Ag1 Li1 Mg1 Sn1 (F-43m, cubic) by r2SCAN → density 5.73 g/cc, E_compound − E_competing phases 48 meV/atom, cohesive energy 2.60 eV atom⁻¹, electronic density of states at the Fermi level N(E_F) 0.16 per eV per atom
F6 In2 Na1 Sc1 (Fm-3m, cubic) by r²SCAN+rVV10 → density 4.43 g/cc, cohesive energy 4.62 eV atom⁻¹
In2 Pd1 Te3 (R-3m, rhombohedral) by PBEsol → density 7.50 g/cc, electronic density of states at the Fermi level N(E_F) 0.44 per eV per atom
La1 Li2 Pd2 (I4/mmm, tetragonal) by r2SCAN → density 6.19 g/cc, E_compound − E_competing phases 4 meV/atom, cohesive energy 3.61 eV atom⁻¹, electronic density of states at the Fermi level N(E_F) 0.34 per eV per atom
Au1 Bi2 (Pa-3, cubic) by r2SCAN → density 12.03 g/cc, E_compound − E_competing phases 3 meV/atom, cohesive energy 2.67 eV atom⁻¹, electronic density of states at the Fermi level N(E_F) 0.49 per eV per atom
Na3ScCl6 (P21/c) by r²SCAN+rVV10 → density 2.37 g/cc, E_compound − E_competing phases -5 meV/atom, cohesive energy 3.85 eV atom⁻¹
C4 Sc3 W1 (I4/mmm, tetragonal) by r2SCAN → density 6.53 g/cc, cohesive energy 6.81 eV atom⁻¹, electronic density of states at the Fermi level N(E_F) 0.35 per eV per atom
B1 O5 Si1 Tb1 (P31, trigonal) by r2SCAN → density 5.48 g/cc, E_compound − E_competing phases 12 meV/atom